Computed values

compound & symmetry & case & functional & remark & result \\
\hline
gaseous Ir(MeCp)(C2H4) & - & name: (ethylene)(methylcyclopentadienyl)iridium & G0W0@ωB97X-D3(BJ)//ωB97X-D3(BJ) & not checked against measurements & binding energy of occupied level 7 counted down from the HOMO, degenerate levels counted once 12.8 eV; binding energy of occupied level 8 counted down from the HOMO, degenerate levels counted once 13.2 eV; binding energy of occupied level 9 counted down from the HOMO, degenerate levels counted once 13.2 eV; binding energy of occupied level 10 counted down from the HOMO, degenerate levels counted once 13.8 eV; binding energy of occupied level 11 counted down from the HOMO, degenerate levels counted once 14.4 eV; binding energy of occupied level 12 counted down from the HOMO, degenerate levels counted once 14.8 eV \\
ZnInGaO$_4$ (IGZO) & R3m & Ti on the Ga site, ordered approximant, net defect charge +1 e, 1×10²⁶ defects/m³, e-ph scattering omitted & HSE06 (partly with r2SCAN force constants) + T-matrix and Boltzmann transport & the same calculation in r2SCAN missed its lab check on dopants that give free carriers; the real, disordered material conducts heat much less well & mode-averaged phonon scattering rate at 1.5 THz due solely to defect-induced mass disorder 0.048 ns⁻¹ \\
amorphous multicomponent oxide with In, Ga and Zn cations in a mole ratio of 2:1:2 & - & Ga atom (bonded to 4 O; 3.21 Å from the defect) at an O vacancy holding two H (charge +2; as one H on metal and a hydroxyl; the missing O was bonded to 1 In, 1 Ga and 1 Zn; nearest metals Ga at 1.7 Å, In at 2.3 Å, Zn at 2.4 Å, In at 3.3 Å and Zn at 3.4 Å) & DFT (r2SCAN) & not checked against measurements; a learned potential made the glass; without the cell's charged background, about 0.2 eV higher per unit of positive charge; with the core hole its sign may differ & initial-state ΔBE(Ga 1s) vs. the Ga mean in the defect-free film 0.41 eV; initial-state ΔBE(Ga 1s) vs. the same atom without the defect 0.09 eV \\
HfN (hafnium(III) nitride) & Fm$\bar{3}$m & tensile loading in the [111] direction, uniaxial stress state & DFT (r2SCAN) & - & dilatation at 15% applied strain in tension 7.4 %; dilatation at 17.5% applied strain in tension 9.1 % \\
C dangling bond (backed by three Si) with added SH near the interface of Al2O3 on 4H-SiC(0001) & - & distance from interface 2 1.1 Å, within 4H-SiC, (000$\bar{1}$) C-face in contact with Al$_2$O$_3$ & HISS & one site in one model; the site was built around H, so may be tight; a lower structure may be missing; the passivant doesn't stay bonded at the defect; the defect moves or rebonds away from this site; its depth differs with its charge; not checked against measurements & binding energy (positive if bound) relative to a free SH radical, charge -1 before and after -1.00 eV; binding energy (positive if bound) relative to a free SH radical (Fermi level at the CBM of 4H-SiC) -0.69 eV \\
TiN(100) with each replaced N exchanged for 3 Cl, 2.8 per nm², starting from the bare surface & - & recoil ejection of N from the surface, N sitting 2.65 Å below the top atom, 4-fold coordinated to substrate Ti, kicked straight out along the normal, lateral cell area 0.71 nm², 0 K & DFT (r2SCAN) & not checked against measurements & unrelaxed removal energy of neutral N (all atoms fixed) 8.21 eV \\
SiH$_2$I$_2$ on Mo$_3$Si(110) with Si termination and an Cl precoverage of 8.9 per nm² & - & lateral cell area: 1.35 nm² & optB88-vdW//rev-vdW-DF2 & the same calculation in rev-vdW-DF2 missed its lab check on clean surfaces; it may split as it lands; an adsorbed state may be short-lived; it binds differently on the clean surface & change in E$_{ads}$ with respect to the pristine surface (positive = less strongly bound) 1.20 eV \\
gas-phase silylation Hf(N(CH3)2)3Cp + SiH4 → Hf(N(CH3)2)3(SiH3) + CpH & - & - & transition-state theory with Eckart tunneling on ωB97M-V//ωB97X-D3(BJ) & not checked against measurements & log₁₀[k$_∞$(100 °C)/(cm³ molec⁻¹ s⁻¹)] -48.7; log₁₀[k$_∞$(200 °C)/(cm³ molec⁻¹ s⁻¹)] -41.2; log₁₀[k$_∞$(300 °C)/(cm³ molec⁻¹ s⁻¹)] -36.3; log₁₀[k$_∞$(400 °C)/(cm³ molec⁻¹ s⁻¹)] -32.8 \\
zinc-blende cadmium(II) telluride & F$\bar{4}$3m & Cu on the Cd site, lowest formation energy configuration for each q & DD-r2SCAN & not checked against measurements & minimum principal component of the elastic dipole tensor for q = 0 (positive = expansive) -7.4 eV; intermediate eigenvalue of the elastic dipole tensor in charge state 0 (positive for lattice expansion) -4.8 eV; highest principal component of the elastic dipole tensor, P$_{max}$ (charge state 0, positive for expansion of the host) -4.8 eV \\
amorphous SiO2 with 4.1 OH per nm² & - & etch step (*O)3SiF + CF4(g) → (*O)2SiF2 + *OCF3 (CF4 breaking the Si-O back bond), at the Si that starts bonded to F at 1.58, O at 1.60, O at 1.61 and O at 1.63 Å, whose 1.63 Å bond breaks, 1.45 nm² cell & transition-state theory on rev-vdW-DF2//r2SCAN+rVV10 & r2SCAN+rVV10 missed its lab check on barriers; one patch of a glass that a learned potential made; one site of one small amorphous model; the reference surface relaxed to a lower form; the surface is metastable, as it has a lower form & log10(r/s⁻¹) for barrier crossing per vacant site from the gas at 1 Torr and 25 °C -42.7; log10(r/s⁻¹) for barrier crossing per vacant site from the gas at 1 Torr and 250 °C -23.4; log10(r/s⁻¹) for barrier crossing per vacant site from the gas at 1 Torr and 600 °C -12.9; log10 of the forward rate constant (s⁻¹) at 25 °C, starting from the adsorbed reactant -36.7; log10 of the forward rate constant (s⁻¹) at 250 °C, starting from the adsorbed reactant -15.9; log10 of the forward rate constant (s⁻¹) at 600 °C, starting from the adsorbed reactant -4.7 \\
the gas-phase protolysis Zr(N(CH3)2)4 + N2H4 → Zr(N(CH3)2)3(NH2NH) + HN(CH3)2 & - & - & r2SCAN-D4//ωB97X-D3(BJ) & the same calculation in ωB97M-V missed its lab check on activation energies & 298 K activation enthalpy for the singlet channel measured from the separated-reactant asymptote -25.6 kJ/mol \\
(10$\bar{1}$0) surface of GaN with one OH group bound to each outermost gallium atom and one hydrogen atom to each outermost nitrogen atom & - & surface O atom (bonded to Ga, and to Hf of the adsorbate; accepting an H bond from N; 0.1 Å below the adsorbate-free surface's top heavy atom) beside reacted Hf(NMe2)4 (split into C6H18HfN3 (on O) and C2H7N (with H from the slab, with no bond to the surface)), adsorbed at an areal density of 1.01/nm² & r2SCAN+rVV10 & other products may be lower & length of the O–Ga bond 1.79 Å; distance from surface O to the bonded Hf atom of the adsorbate 2.02 Å; H···acceptor distance of the hydrogen bond accepted from N 2.05 Å \\